Compound	System	Theory	Remark	Result
S-decorated O vacancy near the interface of amorphous SiO₂ on amorphous InGaZnO₄ (interface model 2)	d_int = 2.3 Å (in a-InGaZnO₄, from interface #1)	HISS	one site in one model; the defect moves or rebonds away from this site; an unsure charge correction; a lower structure may be missing; includes a wider rearrangement of the stack; not checked against measurements	binding energy of S relative to a free S atom (positive if bound), charge state +2 before and after binding 0.65 eV; detachment energy of sulfur as a free atom when the Fermi level lies at the valence band edge of amorphous InGaZnO₄ 0.65 eV; S binding energy with EF at midgap of a-InGaZnO₄ (free-atom reference, positive = bound) 0.65 eV
V_O + S near the interface of a-Al₂O₃ on a-InGaZnO₄	d_int = 0.4 Å (in a-Al₂O₃, from interface #2)	HISS	one site in one model; not checked against measurements	binding energy of S relative to a free S atom (positive if bound), charge state 0 before and after binding 4.24 eV
V_O + S near the interface of a-HfO₂ on a-InGaZnO₄	d_int = 0.8 Å (in a-InGaZnO₄, from interface #1)	hybrid DFT (HSE06)	one site in one model; a nearby site is lower; a lower state of another sort isn't counted; includes a wider rearrangement of the stack; a lower structure may be missing; the passivant doesn't stay bonded at the defect; not checked against measurements	detachment energy of sulfur as a free atom when the Fermi level lies at the valence band edge of amorphous InGaZnO₄ 7.09 eV; S binding energy with EF at midgap of a-InGaZnO₄ (free-atom reference, positive = bound) 4.47 eV
V_O + S near the interface of a-HfO₂ on a-In₃GaZn₂O₈	d_int = 0.5 Å (in a-In₃GaZn₂O₈, from interface #1)	DFT (r2SCAN)	one site in one model; a lower structure may be missing; not checked against measurements	binding energy of S relative to a free S atom (positive if bound), charge state +2 before and after binding 2.46 eV; detachment energy of sulfur as a free atom when the Fermi level lies at the valence band edge of amorphous In₃GaZn₂O₈ 2.46 eV; S binding energy with EF at midgap of a-In₃GaZn₂O₈ (free-atom reference, positive = bound) 3.05 eV
V_O + S near the interface of a-HfO₂ on a-InGaZn₄O₇	d_int = 0.2 Å (in a-HfO₂, from interface #1)	hybrid DFT (HSE06)	one site in one model; not checked against measurements	binding energy of S relative to a free S atom (positive if bound), charge state 0 before and after binding 5.50 eV
Si dangling bond (backed by two Ge and one Si) with added S near the interface of HfO2/SiO2 on Si0.75Ge0.25(001) strained to Si	0.6 Å into the Si₀.₇₅Ge₀.₂₅ from interface 4, lower (001) face of Si₀.₇₅Ge₀.₂₅ against SiO₂	DFT (r2SCAN)	one site in one model; the site was built around H, so may be tight; a lower structure may be missing; not checked against measurements	binding energy of S relative to a free S atom (positive if bound), charge state 0 before and after binding 3.12 eV
V_O + S near the interface of a-HfO₂ on a-InGa₃Zn₂O₈	d_int = 0.2 Å (in a-HfO₂, from interface #1)	hybrid DFT (HSE06)	one site in one model; includes a wider rearrangement of the stack; a lower structure may be missing; not checked against measurements	binding energy of S relative to a free S atom (positive if bound), charge state +2 before and after binding 1.95 eV; detachment energy of sulfur as a free atom when the Fermi level lies at the valence band edge of amorphous InGa₃Zn₂O₈ 7.54 eV; S binding energy with EF at midgap of a-InGa₃Zn₂O₈ (free-atom reference, positive = bound) 4.68 eV; sulfur binding energy (positive when bound, relative to the free atom) for EF at the bottom of the conduction band of amorphous InGa₃Zn₂O₈ 2.30 eV
V_N–S complex near the Si(001)/Si₃N₄ interface	d_int = 0.1 Å (in Si, from interface #1)	DFT (r2SCAN)	one site in one model; not checked against measurements	binding energy of S relative to a free S atom (positive if bound), charge state +1 before and after binding 6.25 eV; binding energy of S relative to a free S atom (positive if bound), charge state 0 before and after binding 5.45 eV; binding energy of S relative to a free S atom (positive if bound), charge state -1 before and after binding 4.92 eV; binding energy Eb with respect to a free S atom (EF at the Si VBM, Eb > 0 if bound) 6.25 eV; E_bind (isolated S atom reference, EF = EV + Eg/2 of Si, > 0 if bound) 5.97 eV; binding energy referenced to a single S atom in vacuum (n-type limit with EF at the Si CBM, positive for exothermic binding) 5.39 eV
V_O + S near the interface of a-Al₂O₃ on a-InGaZn₄O₇	d_int = 0.2 Å (in a-Al₂O₃, from interface #1)	hybrid DFT (HSE06)	one site in one model; a nearby site is lower; a lower state of another sort isn't counted; not checked against measurements	binding energy of S relative to a free S atom (positive if bound), charge state +1 before and after binding 3.09 eV
O vacancy with added S near the interface of SiO2 on Si3N4	d_int = 0.2 Å (in a-Si₃N₄, from interface #1)	DFT (r2SCAN)	one site in one model; not checked against measurements	binding energy of S relative to a free S atom (positive if bound), charge state 0 before and after binding 4.40 eV; detachment energy of sulfur as a free atom when the Fermi level lies at the valence band edge of amorphous Si₃N₄ 4.40 eV; S binding energy with EF at midgap of a-Si₃N₄ (free-atom reference, positive = bound) 4.40 eV
V_O + S near the interface of a-HfO₂ on a-In₂O₃	d_int = 0.6 Å (in a-In₂O₃, from interface #1)	hybrid DFT (HSE06)	one site in one model; a lower structure may be missing; the passivant doesn't stay bonded at the defect; not checked against measurements	detachment energy of sulfur as a free atom when the Fermi level lies at the valence band edge of amorphous In₂O₃ 5.80 eV; S binding energy with EF at midgap of a-In₂O₃ (free-atom reference, positive = bound) 3.76 eV
V_O + S near the interface of a-Al₂O₃ on a-In₃GaZn₂O₈	d_int = 0.4 Å (in a-Al₂O₃, from interface #1)	DFT (r2SCAN)	one site in one model; not checked against measurements	binding energy of S relative to a free S atom (positive if bound), charge state 0 before and after binding 5.47 eV